Formula; System; Method; Remark; Result
elementary step CH3CH2OH* → CH3CHOH* + H* on F-covered Mo(110) with 10.7 preadsorbed F atoms per nm²; surface cell area 1.12 nm²; harmonic transition-state theory on rev-vdW-DF2; "this method missed its lab check on clean surfaces' barriers; the layer has a lower arrangement that the search missed; the barrier may be too high, as the path starts above the reactants' lowest state; the layer rearranges into a higher form than its reference, and a lower one may exist"; "log10 of the forward rate constant in s⁻¹ (200 °C) 1.1; log10 of the forward rate constant in s⁻¹ (300 °C) 3.1; log10 of the forward rate constant in s⁻¹ (400 °C) 4.6"
reaction Rh(acac)3* → Rh(CH3C(O)CHC(CH2)O)(acac)2* + H* on Rh(111) precovered with 1.3 acac per nm²; 1.57 nm² cell, acac: acetylacetonate; harmonic transition-state theory on rev-vdW-DF2; "this method missed its lab check on clean surfaces' barriers; may be too fast, as any rise to the separated fragments isn't counted"; "log10 of the forward rate constant in s⁻¹ (200 °C) 10.0; log10 of the forward rate constant in s⁻¹ (300 °C) 10.6; log10 of the forward rate constant in s⁻¹ (400 °C) 10.9"
cyclo[C(CH2CH3)(O)CCCCH]* → CH3CH2C(C)(O)CHCC* on Ru(10-15); -; harmonic transition-state theory on rev-vdW-DF2; "this method missed its lab check on barriers; the barrier may be too low, as DFT didn't follow the whole path"; "log10 of the forward rate constant in s⁻¹ (200 °C) 10.6; log10 of the forward rate constant in s⁻¹ (300 °C) 11.0; log10 of the forward rate constant in s⁻¹ (400 °C) 11.4; log10 of the backward rate constant in s⁻¹ (300 °C) 1.8"
the reaction cyclo[CCH(O)CH2CH2CHCHCH2CH2]* + O* → cyclo[CCH(O)CH2CH2CCHCH2CH2]* + OH* on Ir(111); -; harmonic transition-state theory on RPBE//rev-vdW-DF2; -; "log10 of the forward rate constant in s⁻¹ (200 °C, per site at unit coverages) -0.6; log10 of the forward rate constant in s⁻¹ (300 °C, per site at unit coverages) 1.9; log10 of the forward rate constant in s⁻¹ (400 °C, per site at unit coverages) 3.6; log10 of the backward rate constant in s⁻¹ (300 °C, per site at unit coverages) -1.0"